We ran rev-vdW-DF2 on 2H-WTe2 (P6_3/mmc) (2 GPa) and found that its electron effective mass is 0.39 m_e.